DFT results

calcium metastannate (space group R-3) by PBEsol => electron effective mass m* 0.37 m0
ordered In0.5Al0.25Ga0.25S0.25Se0.75 (space group P3m1), ε_[1-100] = -1.6%, uniaxial by LDA => electron effective mass m* 0.12 m0
YScAlN3 (space group P3m1), ε_[1-100] = +1.6%, uniaxial by LDA (remark: doubtful) => electron effective mass m* 0.28 m0
ordered Sn0.5Si0.5O2 (space group P2), ε_[010] = -3%, uniaxial by PBEsol => electron effective mass m* 0.45 m0